Computed values

Compound & Symmetry & Case & Theory & Remark & Result \\
\hline
FeB-type TiSi & - & -1% biaxial strain parallel to (001) & LDA & - & density of states within about 0.2 eV of the Fermi energy 0.317 states/eV per atom \\
ordered Mg$_{0.5}$Hg$_{0.5}$S & R$\bar{3}$m, No. 166 & - & AK13 & - & average high-frequency dielectric constant 4.559; static refractive index n(0) averaged over directions 2.135 \\
KSeO$_2$F & P2$_1$/m, No. 11 & +1.6% [100] uniaxial strain, lateral dimensions fixed & GW (G0W0 from r2SCAN) & - & theoretical minimum direct energy gap 7.189 eV \\
GaAsSSe3 & No. 1 & on the lattice of InAsSSe3 & PET-MAD-S 1.6 (machine-learned potential) & without LO-TO splitting & top zone-centre optical mode 363 1/cm \\
Ba3SeTe2 & P-3m1 & - & PBEsol+D3(BJ) & doubtful: it includes the strain energy of another functional's geometry & formation energy -1.83 eV per atom \\
ordered Ba$_{0.75}$Sr$_{0.25}$BrI & I4mm, No. 107 & - & PET-OMat-S (machine-learned potential) & - & formation energy -2.12 eV per atom \\
Ba$_3$ZnCdSb$_4$ & Cm, No. 8 & - & PET-OMat-S (machine-learned potential) & - & isotropic aggregate V$_S$ 1.739 km/s; Θ$_D$ (elastic) 175.5 K \\
CaSe$_3$ & Cmcm, No. 63 & - & r2SCAN+rVV10 & - & volume 26.4 A^3/atom \\
Na2InScSeS3 & Pm & - & r2SCAN & - & formation energy -1.52 eV per atom \\
TaW3 & Cmcm & - & MACE-MPA-0 (machine-learned potential) & - & formation energy -0.08 eV per atom \\
RbC$_2$N$_2$I$_3$ & Pmmn, No. 59 & - & r2SCAN & - & theoretical minimum direct energy gap 3.641 eV \\
KNa$_2$Au$_3$P$_2$ & R$\bar{3}$m, No. 166 & +3% shear deformation between [1$\bar{1}$00] and [0001] & DSH & - & theoretical bandgap energy 1.21 eV \\